Simulation summary

We ran r²SCAN on Cu occupying a Ni site at the coincidence-site-lattice Σ9 (221)[11̄0] symmetric tilt boundary in CsCl-type NiAl (preferred segregation site, areal solute density 1/0.74 nm⁻²) and found that its shortest Cu-Ni distance from the solute is 2.39 Å, its shortest Cu-Al distance from the solute is 2.43 Å, its Bader charge of the Cu solute is -1.25 e and its Voronoi volume of the Cu solute is 11.8 Å³.